Calculated properties

When C4H8N2O5 [Pnma] is calculated with r2SCAN+rVV10 shifted to the HSE06 gap, the photon energy hν at the 1 per micron onset of direct absorption is 5.76 eV, the computed E_onset − Eg is 0.15 eV, the photon energy hν at the 10 per micron onset of direct absorption is 6.00 eV, the absorption coefficient at 589 nm from direct transitions is 0.00 per μm and the η_max of an ideal 0.5 μm thick solar cell (direct transitions only) is 0.0 %. We ran r2SCAN+U shifted to the HSE06 gap on Cs2CaU2O7 [I4/mmm] and found that its photon energy hν at the 1 per micron onset of direct absorption is 4.43 eV, its computed E_onset − Eg is 0.68 eV, its photon energy hν at the 10 per micron onset of direct absorption is 5.46 eV, its absorption coefficient at 589 nm from direct transitions is 0.00 per μm and its η_max of an ideal 0.5 μm thick solar cell (direct transitions only) is 0.1 %.